α-Al2O3 [R-3c], Si on Al's site next to Zr on Al's site, charge -1, spin 1/2, about C1 symmetry, nucleus: O with 4 Al at 1.88 to 1.97 Å, 3.42 Å from the atom with the most spin
functional: r2SCAN on HSE06 geometries
remark: this charge is never the stable one; in a test radical the isotropic part was over 25% off the all-electron value
isotropic ¹⁷O hyperfine coupling a: -24.2 MHz
axial ¹⁷O hyperfine coupling b (A∥ = a + 2b): -1.80 MHz